First-principles data

With GGA-PBEsol, we obtain for GaMoNi [I4mm] a volume of 13.0 Å³/atom.

Calculations on S₂Sb [C2/m] (under biaxial strain of -0.5% in the (001) plane) with r2SCAN+D3(BJ) yield a volume of 23.0 Å³/atom.